Relaxed structures from a DFT study of the reaction O-SiH2(NHtBu)* + O3 → O-SiH(NHtBu)(OOOH)* (oxidant's insertion; following O-H* + SiH2(NHtBu)2 → O-SiH2(NHtBu)* + tBuNH2; the grafted Si is bonded to one O of the surface) on α-cristobalite SiO2(101) with 4.9 single silanols per nm²

They can include metastable forms and reference structures, such as a clean host or a free molecule. Learned potentials proposed many of the starting structures, and made any amorphous part.

A slab (C4H27NO67Si33), relaxed in r2SCAN+rVV10 with the first 40 atoms held:
132
Lattice="12.8567 0 0 -2.0524 12.6918 0 0 0 27.5" pbc="T T F"
H 7.08 2.814 6
H 3.353 5.987 6
H -0.375 9.16 6
H 8.755 12.333 6
H 1.73 0.184 6.474
H 10.859 3.357 6.474
H 7.132 6.53 6.474
H 3.405 9.703 6.474
O 5.86 1.102 7.332
O 2.133 4.275 7.332
O 11.262 7.448 7.332
O 7.535 10.621 7.332
Si 6.589 2.542 7.355
Si 2.862 5.715 7.355
Si -0.866 8.888 7.355
Si 8.264 12.061 7.355
Si 2.254 0.294 7.843
O 9.266 0.518 7.774
Si 11.383 3.467 7.843
O 5.539 3.691 7.774
Si 7.656 6.64 7.843
O 1.812 6.864 7.774
Si 3.929 9.813 7.843
O 10.942 10.037 7.774
O 0 2.816 7.898
O 9.129 5.989 7.898
O 5.402 9.162 7.898
O 1.675 12.335 7.898
Si 5.232 0.017 8.345
O 2.383 1.84 8.29
Si 1.505 3.19 8.345
O 11.512 5.013 8.29
Si 10.634 6.363 8.345
O 7.785 8.186 8.29
Si 6.907 9.536 8.345
O 4.058 11.358 8.29
O 7.806 2.577 8.414
O 4.078 5.75 8.414
O 0.351 8.923 8.414
O 9.48 12.096 8.414
Si 9.108 1.722 8.849
O 10.409 2.678 8.863
Si 5.377 4.892 8.856
O 6.68 5.847 8.864
Si 1.647 8.065 8.852
O 2.954 9.015 8.865
Si 10.776 11.237 8.851
O -0.774 12.189 8.865
O 5.274 0.635 9.834
O 1.539 3.83 9.825
O 10.681 7.009 9.818
O 6.907 10.145 9.844
O 1.421 7.499 10.348
O 10.537 10.669 10.342
O 8.939 1.16 10.353
O 5.186 4.325 10.359
O 0.13 2.121 11.227
O 9.196 5.338 11.188
Si 9.998 6.744 11.246
O 1.778 11.643 11.243
Si 4.614 0.366 11.279
Si 0.888 3.552 11.268
O 5.481 8.51 11.338
Si 6.285 9.917 11.315
O 3.59 1.574 11.605
O -0.154 4.735 11.618
O 8.982 7.95 11.579
O 5.298 11.143 11.678
Si 9.433 1.389 11.878
Si 5.663 4.512 11.897
Si 1.91 7.673 11.88
Si 11.07 10.839 11.86
O -0.317 10.198 11.989
O 10.896 0.764 12.13
O 7.147 3.916 12.118
O 3.378 7.031 12.061
O 9.552 2.957 12.255
Si 8.688 4.316 12.345
O 5.76 6.073 12.307
O 2.041 9.223 12.316
O -1.651 12.396 12.274
O 5.767 0.393 12.416
Si 12.452 1.098 12.373
O 2.05 3.572 12.394
O 11.145 6.73 12.386
Si 4.898 7.436 12.405
O 7.466 9.912 12.419
Si 1.201 10.611 12.362
O 8.37 0.641 12.831
Si 3.364 2.695 12.751
O 4.634 3.693 12.842
Si -0.393 5.87 12.75
O 0.875 6.869 12.833
Si 8.789 9.047 12.757
O 10.051 10.053 12.84
Si 5.08 12.299 12.79
O -0.172 1.793 13.831
O 8.899 5.044 13.794
O 1.328 11.314 13.811
O 4.923 8.055 13.909
H 9.798 5.002 14.15
H 0.735 1.753 14.165
O 3.019 1.956 14.163
O -0.739 5.159 14.176
H 8.647 7.317 14.166
O 8.559 8.279 14.172
O 4.943 11.639 14.248
H 3.34 1.051 14.269
H -0.396 4.269 14.316
H 5.755 8.333 14.314
H 1.948 10.84 14.453
H 3.558 9.416 14.836
H 1.839 7.753 15.27
H 0.637 9.049 15.349
N 3.117 10.105 15.449
O 7.665 10.629 15.555
Si 4.161 11.473 15.662
C 1.365 8.481 15.932
H 3.343 12.675 15.956
O 6.621 8.867 16.233
O 7.523 9.739 16.43
C 2.411 9.402 16.556
H 3.902 7.84 16.736
H 0.829 7.93 16.707
H 5.178 11.314 16.734
H 1.053 11.069 16.851
C 3.402 8.572 17.374
C 1.735 10.449 17.437
H 4.166 9.206 17.83
H 2.468 11.101 17.92
H 2.886 8.033 18.172
H 1.162 9.96 18.226

A slab (C4H27NO64Si33), relaxed in r2SCAN+rVV10 with the first 40 atoms held:
129
Lattice="12.8567 0 0 -2.0524 12.6918 0 0 0 27.5" pbc="T T F"
H 7.08 2.814 6
H 3.353 5.987 6
H -0.375 9.16 6
H 8.755 12.333 6
H 1.73 0.184 6.474
H 10.859 3.357 6.474
H 7.132 6.53 6.474
H 3.405 9.703 6.474
O 5.86 1.102 7.332
O 2.133 4.275 7.332
O 11.262 7.448 7.332
O 7.535 10.621 7.332
Si 6.589 2.542 7.355
Si 2.862 5.715 7.355
Si -0.866 8.888 7.355
Si 8.264 12.061 7.355
Si 2.254 0.294 7.843
O 9.266 0.518 7.774
Si 11.383 3.467 7.843
O 5.539 3.691 7.774
Si 7.656 6.64 7.843
O 1.812 6.864 7.774
Si 3.929 9.813 7.843
O 10.942 10.037 7.774
O 0 2.816 7.898
O 9.129 5.989 7.898
O 5.402 9.162 7.898
O 1.675 12.335 7.898
Si 5.232 0.017 8.345
O 2.383 1.84 8.29
Si 1.505 3.19 8.345
O 11.512 5.013 8.29
Si 10.634 6.363 8.345
O 7.785 8.186 8.29
Si 6.907 9.536 8.345
O 4.058 11.358 8.29
O 7.806 2.577 8.414
O 4.078 5.75 8.414
O 0.351 8.923 8.414
O 9.48 12.096 8.414
Si 9.107 1.721 8.849
Si 1.65 8.067 8.848
Si 10.777 11.238 8.847
O 10.408 2.677 8.863
Si 5.374 4.891 8.852
O 6.679 5.845 8.866
O 2.956 9.018 8.865
O -0.774 12.189 8.865
O 5.291 0.639 9.832
O 1.521 3.83 9.827
O 10.671 6.993 9.829
O 6.924 10.15 9.842
O 8.929 1.15 10.346
O 5.155 4.315 10.345
O 1.449 7.496 10.344
O 10.549 10.655 10.336
O 9.215 5.326 11.247
O 1.799 11.641 11.222
Si 4.639 0.36 11.278
O 0.144 2.135 11.268
Si 0.904 3.564 11.293
Si 10.033 6.721 11.28
O 5.54 8.461 11.303
Si 6.307 9.888 11.307
O 3.616 1.559 11.617
O 9.009 7.923 11.635
O -0.124 4.749 11.674
O 5.298 11.085 11.693
Si -1.741 10.843 11.839
Si 9.449 1.349 11.866
Si 5.685 4.464 11.867
Si 1.963 7.682 11.865
O 7.162 3.833 12.005
O 3.428 7.026 12.049
O -0.28 10.183 11.966
O 10.913 0.708 12.07
O -1.608 12.397 12.24
O 9.564 2.908 12.274
Si 8.684 4.256 12.347
O 5.815 6.023 12.291
O 2.106 9.236 12.286
Si 1.237 10.605 12.341
O 5.794 0.361 12.415
Si 12.454 1.077 12.372
O 2.095 3.573 12.386
O 11.187 6.716 12.405
Si 4.958 7.391 12.374
O 7.486 9.883 12.417
O 8.402 0.58 12.82
Si 3.39 2.683 12.761
O 4.674 3.668 12.844
Si -0.324 5.899 12.804
O 0.93 6.914 12.834
Si 8.836 9.067 12.76
O 10.099 10.066 12.841
Si 5.099 12.257 12.793
O 8.883 4.857 13.844
O 1.352 11.3 13.794
O -0.269 1.701 13.863
O 5.035 8.02 13.88
H 8.654 5.777 14.01
H 0.622 1.868 14.193
O 3.055 1.955 14.177
H 5.913 8.218 14.223
O 8.614 8.312 14.196
H 3.325 1.032 14.263
O -0.445 5.292 14.296
O 4.973 11.607 14.258
H 1.968 10.824 14.439
H 11.71 4.652 14.453
H 3.573 9.396 14.813
H 9.123 8.629 14.945
H 1.828 7.731 15.224
H 0.646 9.042 15.322
N 3.131 10.075 15.434
Si 4.179 11.44 15.667
C 1.367 8.457 15.897
H 3.363 12.642 15.957
C 2.423 9.359 16.53
H 3.904 7.787 16.675
H 0.827 7.899 16.664
H 5.189 11.26 16.74
H 1.078 11.029 16.859
C 3.41 8.507 17.33
C 1.76 10.396 17.431
H 4.175 9.128 17.801
H 2.5 11.038 17.919
H 2.892 7.952 18.115
H 1.191 9.899 18.218

A slab (C4H27NO67Si33), relaxed in r2SCAN+rVV10 with the first 40 atoms held:
132
Lattice="12.8567 0 0 -2.0524 12.6918 0 0 0 27.5" pbc="T T F"
H 7.08 2.814 6
H 3.353 5.987 6
H -0.375 9.16 6
H 8.755 12.333 6
H 1.73 0.184 6.474
H 10.859 3.357 6.474
H 7.132 6.53 6.474
H 3.405 9.703 6.474
O 5.86 1.102 7.332
O 2.133 4.275 7.332
O 11.262 7.448 7.332
O 7.535 10.621 7.332
Si 6.589 2.542 7.355
Si 2.862 5.715 7.355
Si -0.866 8.888 7.355
Si 8.264 12.061 7.355
Si 2.254 0.295 7.843
O 9.267 0.518 7.773
Si 11.383 3.467 7.843
O 5.539 3.691 7.773
Si 7.656 6.64 7.843
O 1.812 6.864 7.773
Si 3.929 9.813 7.843
O 10.941 10.037 7.773
O 0 2.816 7.898
O 9.129 5.989 7.898
O 5.402 9.162 7.898
O 1.675 12.335 7.898
Si 5.232 0.017 8.345
O 2.383 1.84 8.29
Si 1.505 3.19 8.345
O 11.512 5.013 8.29
Si 10.634 6.363 8.345
O 7.785 8.186 8.29
Si 6.907 9.536 8.345
O 4.058 11.358 8.29
O 7.806 2.577 8.414
O 4.078 5.75 8.414
O 0.351 8.923 8.414
O 9.481 12.096 8.414
Si 5.377 4.89 8.849
Si 1.651 8.064 8.847
Si 9.109 1.721 8.852
O 10.408 2.679 8.863
O 6.678 5.849 8.863
O 2.951 9.023 8.865
Si 10.78 11.238 8.856
O -0.773 12.192 8.864
O 5.2 0.627 9.848
O 1.518 3.869 9.799
O 10.669 7.015 9.818
O 6.918 10.181 9.824
O 5.196 4.285 10.337
O 1.468 7.46 10.334
O 8.946 1.157 10.357
O 10.59 10.671 10.358
O 0.151 2.154 11.226
Si 0.86 3.61 11.239
O 9.184 5.374 11.216
Si 4.59 0.445 11.335
Si 9.987 6.779 11.254
O 5.43 8.579 11.268
Si 6.255 9.975 11.277
O 1.718 11.74 11.404
O -0.212 4.772 11.574
O 8.98 7.995 11.579
O 5.276 11.208 11.619
O 3.608 1.674 11.714
Si 9.444 1.4 11.881
Si 5.692 4.54 11.857
Si 1.939 7.66 11.867
Si 11.074 10.865 11.894
O 10.915 0.793 12.136
O 7.155 3.917 12.121
O 5.839 6.124 12.138
O 3.414 7.055 12.129
O -0.321 10.223 12.126
O 9.56 2.971 12.236
O 2.058 9.227 12.235
O 2.041 3.718 12.328
Si 4.961 7.458 12.34
O -1.645 12.427 12.279
O 5.791 0.456 12.419
Si 12.47 1.138 12.379
Si 8.694 4.326 12.357
O 11.139 6.78 12.392
O 7.426 9.966 12.391
Si 1.22 10.594 12.438
Si -0.405 5.894 12.729
Si 8.742 9.099 12.742
O 8.393 0.643 12.843
Si 3.336 2.867 12.788
O 0.881 6.873 12.805
O 10.014 10.092 12.846
Si 5.082 12.326 12.777
O 4.634 3.834 12.852
O -0.144 1.847 13.825
O 8.908 5.02 13.818
O 5.175 8.029 13.852
O 1.474 11.097 13.963
H 0.773 1.862 14.143
H 6.094 8.148 14.136
O 8.38 8.35 14.144
O 2.872 2.317 14.236
H 9.804 4.958 14.177
O -0.737 5.174 14.151
O 4.925 11.589 14.194
H -0.382 4.288 14.29
H 8.727 7.461 14.275
H 2.118 10.54 14.529
H 2.113 12.496 14.617
H 3.739 9.232 14.701
H 3.49 1.79 14.781
H 2.503 7.329 15.087
O 4.569 0.541 15.158
H 1.108 8.412 15.24
N 3.358 9.842 15.428
Si 4.552 11.071 15.679
C 1.915 7.925 15.791
H 5.791 10.701 16.383
O 2.594 12.626 16.441
H 1.468 7.241 16.514
C 2.793 8.952 16.499
H 4.548 7.678 16.56
O 3.983 12.281 16.677
H 1.154 10.304 16.933
C 3.916 8.237 17.252
C 1.951 9.779 17.462
H 4.541 8.947 17.798
H 3.498 7.535 17.977
H 2.554 10.518 17.991
H 1.498 9.119 18.203

A slab (C4H27NO67Si33), relaxed in r2SCAN+rVV10 with the first 40 atoms held:
132
Lattice="12.8567 0 0 -2.0524 12.6918 0 0 0 27.5" pbc="T T F"
H 7.08 2.814 6
H 3.353 5.987 6
H -0.375 9.16 6
H 8.755 12.333 6
H 1.73 0.184 6.474
H 10.859 3.357 6.474
H 7.132 6.53 6.474
H 3.405 9.703 6.474
O 5.86 1.102 7.332
O 2.133 4.275 7.332
O 11.262 7.448 7.332
O 7.535 10.621 7.332
Si 6.589 2.542 7.355
Si 2.862 5.715 7.355
Si -0.866 8.888 7.355
Si 8.264 12.061 7.355
Si 2.254 0.295 7.843
O 9.267 0.518 7.773
Si 11.383 3.467 7.843
O 5.539 3.691 7.773
Si 7.656 6.64 7.843
O 1.812 6.864 7.773
Si 3.929 9.813 7.843
O 10.941 10.037 7.773
O 0 2.816 7.898
O 9.129 5.989 7.898
O 5.402 9.162 7.898
O 1.675 12.335 7.898
Si 5.232 0.017 8.345
O 2.383 1.84 8.29
Si 1.505 3.19 8.345
O 11.512 5.013 8.29
Si 10.634 6.363 8.345
O 7.785 8.186 8.29
Si 6.907 9.536 8.345
O 4.058 11.358 8.29
O 7.806 2.577 8.414
O 4.078 5.75 8.414
O 0.351 8.923 8.414
O 9.481 12.096 8.414
Si 9.111 1.722 8.848
Si 1.65 8.063 8.848
O 10.409 2.681 8.862
Si 5.377 4.89 8.854
O 6.678 5.848 8.863
O 2.95 9.022 8.865
Si 10.776 11.238 8.852
O -0.772 12.187 8.866
O 1.528 3.879 9.793
O 10.685 7.021 9.814
O 6.921 10.181 9.825
O 5.201 0.595 9.863
O 5.203 4.297 10.349
O 1.462 7.452 10.332
O 10.538 10.679 10.347
O 8.963 1.154 10.352
O 0.261 2.112 11.232
Si 0.922 3.59 11.249
O 9.228 5.35 11.196
Si 10.021 6.759 11.253
O 5.477 8.545 11.264
Si 6.289 9.948 11.288
Si 4.635 0.41 11.369
O 1.783 11.7 11.488
O -0.18 4.715 11.614
O 9.003 7.959 11.599
O 3.643 1.629 11.747
O 5.308 11.169 11.673
Si 9.506 1.394 11.86
Si 5.722 4.523 11.869
Si 1.959 7.628 11.86
Si 11.081 10.832 11.864
O -0.315 10.16 11.974
O 10.983 0.79 12.084
O 7.194 3.903 12.092
O 3.44 7.023 12.083
O 9.609 2.961 12.229
O 5.861 6.101 12.19
O 2.08 9.19 12.249
O 2.127 3.727 12.306
Si 8.732 4.309 12.34
Si 4.975 7.439 12.339
O -1.6 12.381 12.295
O 5.865 0.459 12.422
Si 12.536 1.107 12.372
O 11.179 6.753 12.382
O 7.468 9.94 12.391
Si 1.188 10.526 12.433
Si -0.375 5.863 12.743
O 8.477 0.626 12.834
Si 3.384 2.835 12.805
O 0.919 6.832 12.81
Si 8.777 9.068 12.757
O 10.054 10.056 12.848
Si 5.154 12.331 12.79
O 4.695 3.784 12.872
O -0.108 1.815 13.823
O 8.936 5.01 13.8
O 5.132 8.052 13.844
O 1.232 10.921 14.006
H 0.813 1.895 14.125
H 6.039 8.202 14.146
O 2.861 2.319 14.239
H 9.832 4.954 14.162
O -0.726 5.173 14.176
O 8.421 8.334 14.165
H -0.367 4.294 14.34
H 8.73 7.427 14.28
O 5.041 11.66 14.255
H 1.995 10.493 14.542
H 3.786 9.433 14.691
H 3.216 1.584 14.773
H 2.656 7.401 15.061
H 0.871 12.086 15.124
H 1.177 8.336 15.342
N 3.297 9.978 15.407
O 5.241 0.13 15.588
Si 4.17 11.461 15.602
O 2.956 0.149 15.777
C 2.067 7.921 15.819
H 4.739 7.882 16.395
C 2.894 9.016 16.488
O 2.072 12.579 16.511
H 1.746 7.183 16.557
H 5.021 11.496 16.803
C 4.133 8.401 17.139
H 1.16 10.176 17.096
C 2.055 9.735 17.536
H 4.747 9.163 17.623
H 3.838 7.674 17.899
H 2.62 10.528 18.032
H 1.746 9.02 18.3

A slab (C4H27NO67Si33), relaxed in r2SCAN+rVV10 with the first 40 atoms held:
132
Lattice="12.8567 0 0 -2.0524 12.6918 0 0 0 27.5" pbc="T T F"
H 7.08 2.814 6
H 3.353 5.987 6
H -0.375 9.16 6
H 8.755 12.333 6
H 1.73 0.184 6.474
H 10.859 3.357 6.474
H 7.132 6.53 6.474
H 3.405 9.703 6.474
O 5.86 1.102 7.332
O 2.133 4.275 7.332
O 11.262 7.448 7.332
O 7.535 10.621 7.332
Si 6.589 2.542 7.355
Si 2.862 5.715 7.355
Si -0.866 8.888 7.355
Si 8.264 12.061 7.355
Si 2.254 0.294 7.843
O 9.266 0.518 7.774
Si 11.383 3.467 7.843
O 5.539 3.691 7.774
Si 7.656 6.64 7.843
O 1.812 6.864 7.774
Si 3.929 9.813 7.843
O 10.942 10.037 7.774
O 0 2.816 7.898
O 9.129 5.989 7.898
O 5.402 9.162 7.898
O 1.675 12.335 7.898
Si 5.232 0.017 8.345
O 2.383 1.84 8.29
Si 1.505 3.19 8.345
O 11.512 5.013 8.29
Si 10.634 6.363 8.345
O 7.785 8.186 8.29
Si 6.907 9.536 8.345
O 4.058 11.358 8.29
O 7.806 2.577 8.414
O 4.078 5.75 8.414
O 0.351 8.923 8.414
O 9.48 12.096 8.414
Si 9.11 1.722 8.849
Si 1.65 8.063 8.848
O 10.408 2.68 8.863
Si 5.376 4.889 8.853
O 6.677 5.848 8.863
O 2.951 9.022 8.865
Si 10.779 11.238 8.855
O -0.773 12.191 8.864
O 1.518 3.884 9.79
O 10.673 7.019 9.816
O 6.924 10.174 9.826
O 5.202 0.617 9.855
O 5.195 4.291 10.345
O 1.464 7.458 10.334
O 8.954 1.156 10.353
O 10.575 10.677 10.357
O 0.193 2.148 11.223
Si 0.881 3.614 11.236
O 9.185 5.379 11.21
Si 4.607 0.429 11.349
Si 9.993 6.781 11.253
O 5.444 8.568 11.28
Si 6.267 9.965 11.281
O 1.738 11.723 11.422
O -0.205 4.759 11.587
O 8.988 7.997 11.583
O 5.291 11.203 11.617
O 3.619 1.651 11.735
Si 9.467 1.407 11.87
Si 5.695 4.531 11.869
Si 1.94 7.653 11.866
Si 11.074 10.863 11.888
O 10.94 0.804 12.12
O 7.164 3.913 12.118
O 3.416 7.047 12.12
O -0.324 10.209 12.09
O 9.577 2.979 12.221
O 5.836 6.112 12.168
O 2.062 9.218 12.239
O 2.08 3.739 12.301
Si 4.959 7.451 12.35
O -1.631 12.423 12.285
O 5.816 0.446 12.427
Si 12.494 1.141 12.375
Si 8.702 4.327 12.351
O 11.145 6.775 12.39
O 7.435 9.963 12.396
Si 1.209 10.578 12.438
Si -0.402 5.889 12.733
Si 8.752 9.098 12.749
O 8.42 0.65 12.833
Si 3.342 2.854 12.793
O 0.886 6.865 12.809
Si 5.116 12.327 12.77
O 4.652 3.805 12.869
O 10.022 10.094 12.851
O -0.127 1.856 13.819
O 8.92 5.017 13.813
O 5.152 8.031 13.863
O 1.408 11.04 13.982
H 0.8 1.927 14.106
O 2.805 2.329 14.223
H 9.819 4.962 14.165
O -0.742 5.177 14.158
H 6.067 8.155 14.154
O 8.394 8.349 14.151
O 5.018 11.59 14.197
H -0.388 4.292 14.306
H 8.737 7.457 14.279
H 2.148 10.543 14.504
H 3.773 9.281 14.716
H 3.243 1.673 14.799
H 2.401 7.423 15.114
H 1.46 12.279 15.057
H 1.044 8.556 15.226
N 3.349 9.916 15.398
O 5.095 0.548 15.462
O 3.717 0.311 15.715
Si 4.494 11.192 15.667
C 1.83 8.058 15.796
O 3.819 12.505 16.449
H 1.355 7.41 16.535
C 2.74 9.072 16.483
H 4.444 7.734 16.587
H 5.612 10.859 16.565
H 1.142 10.487 16.871
C 3.829 8.332 17.262
C 1.928 9.962 17.416
H 4.477 9.026 17.8
H 2.551 10.709 17.911
H 3.377 7.661 17.995
H 1.458 9.348 18.186
